Calculated properties

ZrPdSi (Pnma), +3% biaxial strain in the (001) plane by HISS → volume 16.9 Å³ per atom
NbW$_4$CrN$_6$ (P$\bar{6}$m2), spins alternating (10-10) planes by PBEsol → volume 10.0 Å³ per atom